First-principles data

When a single Au adatom on Cu(110) under 1.5% of biaxial tension is calculated with r2SCAN+rVV10, the energy change on exchange with a surface atom is 0.050 eV.